Computed values

Mo2Mn6Si2B3 (Pmmn) by r²SCAN => enthalpy of formation -0.35 eV per atom
KLiBa2(O2)F4 (Cmc21) by r2SCAN+rVV10 => enthalpy of formation -3.00 eV per atom
ScGa2AlO6 (Pna21) by PBE0 => enthalpy of formation -2.69 eV per atom
Cu₂₁Mn₃Si₃O₁₂(PO₄)₅ (#1) by r²SCAN => enthalpy of formation -1.42 eV per atom
Hf₄C₃O (#221) by r²SCAN => enthalpy of formation -1.50 eV per atom
CaSb₂O₄ (#135) by r2SCAN+rVV10 => enthalpy of formation -2.00 eV per atom
Sc₂Zr₃Te₆ (scandium zirconium telluride) (#164) by r2SCAN+rVV10 => enthalpy of formation -1.19 eV per atom
Cs₂C₉ (cesium carbide) (#191) by r2SCAN+rVV10 => enthalpy of formation -0.02 eV per atom
Tl₃Sb (thallium antimonide) (#176), NSP calculation by r2SCAN+rVV10 => enthalpy of formation -0.04 eV per atom
W₃C₂ (tungsten carbide) (#194) by r²SCAN => enthalpy of formation -0.03 eV per atom
Ta₂TcB₂ (tantalum technetium boride) (#65) by r²SCAN => enthalpy of formation -0.80 eV per atom
intermetallic LuPtSn (#189) by GGA-PBEsol => enthalpy of formation -1.07 eV per atom
Cs3Ti12N16 (R-3m) by r²SCAN => enthalpy of formation -1.53 eV per atom
TlBi₄Sb₃I₂₂ (#2) by r²SCAN => enthalpy of formation -0.47 eV per atom
K₂TaNiAs₂ (potassium tantalum nickel arsenide) (#115) by r2SCAN+rVV10 => enthalpy of formation -0.48 eV per atom
intermetallic KPt₂Sn (#59) by r²SCAN => enthalpy of formation -0.36 eV per atom
WMoOsB (Cmc21) by r²SCAN => enthalpy of formation -0.19 eV per atom
Na₃Fe₃Te₂O₁₂ garnet by r2SCAN+U => enthalpy of formation -1.64 eV per atom
CdSeS (#198) by r2SCAN+rVV10 => enthalpy of formation -0.47 eV per atom
Sc₃BiN (scandium bismuth nitride) (#63) by r²SCAN => enthalpy of formation -1.23 eV per atom
CsRhO₂ (cesium rhodium oxide) (#194) by r²SCAN => enthalpy of formation -1.05 eV per atom
TcGa₃₁Sn₈Sb₁₆Te₇I (#8) by r2SCAN+rVV10 => enthalpy of formation -0.13 eV per atom
Zr₅Si₄ (zirconium silicide) (#62) by r²SCAN => enthalpy of formation -0.94 eV per atom; vs measured: Zr5Si4 (P41212): formation enthalpy = -195.3 kcal/mol, or -0.941 eV/atom (298 K)
Hf₄O₇(CO₃) (#4) by r²SCAN => enthalpy of formation -3.21 eV per atom
AgSc31Se32S16 (P-1) by r2SCANh => enthalpy of formation -2.02 eV per atom
InSnTe₂ (indium tin telluride) (#166) by r²SCAN => enthalpy of formation -0.31 eV per atom
BaSi2B2O8 (P-3) by r²SCAN => enthalpy of formation -2.98 eV per atom
Zr3SnO (Cmcm) by r²SCAN => enthalpy of formation -1.41 eV per atom
Ra₃Ge₄Se (#140) by r2SCANh => enthalpy of formation -1.01 eV per atom
Ni48Ag13Ge18 (P-3) by r²SCAN => enthalpy of formation -0.16 eV per atom
CoFe₂₃SbS₄₇ (#6) by r²SCAN => enthalpy of formation -0.49 eV per atom
intermetallic Pd₂Cu₁₀AgAu₁₁ (#123) by r²SCAN => enthalpy of formation -0.08 eV per atom